Computed values

Zn2Pb2S3Te in No. 156 by HSE => mean electron mass 0.52 electron masses
Cd6S5Se in No. 157 by GGA-PBEsol => mean electron mass 0.11 electron masses
TiSi4C5 in No. 160 by r²SCAN => mean electron mass 0.97 electron masses
HgCd4SSe4 in R3m by r²SCAN+rVV10 => mean electron mass 0.06 electron masses
ScInCl4Br2 in C2 by rVV10 => mean electron mass 0.79 electron masses
ZrSe2 (zirconium(IV) selenide) in No. 122 by GGA-PBEsol => mean electron mass 1.01 electron masses
NaAsS2 in No. 15 by r²SCAN => mean electron mass 0.40 electron masses
HgZn2O3 in No. 166 by r²SCAN+D3(BJ)-ATM => mean electron mass 0.25 electron masses
Ag2POF5 in No. 44 by HSE => mean electron mass 0.60 electron masses
Cs3SbF6 in No. 146 by r²SCAN (remark: doubtful: two programs disagree under PBEsol) => mean electron mass 1.30 electron masses
Ca6Te2Se3 in C2/m by WC (remark: doubtful: the gap is so narrow that the bands may be inverted) => mean electron mass 0.61 electron masses
Pb5Se4Te in R3m by LDA (remark: doubtful: the gap is so narrow that the bands may be inverted) => mean electron mass 0.31 electron masses
CuBSSe in No. 24 by r²SCAN+D4 (remark: doubtful) => mean electron mass 0.43 electron masses
InCd2PN4 in No. 31 by GGA-PBEsol (remark: doubtful: the gap is so narrow that the bands may be inverted) => mean electron mass 0.18 electron masses
K2ThGeSeS3 in Pm by LAK => mean electron mass 0.89 electron masses
Ga3AgLi2O6 in No. 12 by HSE => mean electron mass 0.47 electron masses
Ca2V2O7 in C2/m by TASK (remark: doubtful) => mean electron mass 2.65 electron masses
MoWO6 in Cmm2 by SG4 (remark: doubtful) => mean electron mass 0.40 electron masses
Rb4Se3S in No. 156 by rev-vdW-DF2 => mean electron mass 0.58 electron masses
Al6P3AsSb2 in P3m1 by r²SCAN (remark: doubtful) => mean electron mass 0.25 electron masses
Ag2HPS4 in P1 by r²SCAN (remark: doubtful) => mean electron mass 0.65 electron masses
Sc2SSeTe in No. 11 by r²SCAN+D3(BJ) => mean electron mass 0.73 electron masses
HgAg2SiSeTe3 in No. 8 by MS-B86bl => mean electron mass 0.09 electron masses
Mg2HfTiN4 in P2/m by GGA-PBEsol (remark: doubtful) => mean electron mass 0.39 electron masses
Ca2LiPO in No. 123 by GGA-PBEsol => mean electron mass 0.18 electron masses
TaHfScO6 in No. 102 by r²SCAN (remark: doubtful) => mean electron mass 1.56 electron masses
ZnCs2GeCl6 in No. 225 by vdW-DF3-opt1 => mean electron mass 0.30 electron masses
BiAgF4 in No. 141 by r²SCAN+SOC => mean electron mass 1.51 electron masses
LaAgOSe in P4/nmm by r²SCAN => mean electron mass 0.29 electron masses
Tl2MgCaI6 in No. 6 by r²SCAN+rVV10+SOC => mean electron mass 0.61 electron masses
CsRb2BiF6 in R3 by HSE => mean electron mass 1.29 electron masses
Tl2SrPb2Se4 in C2/m by TASK => mean electron mass 0.40 electron masses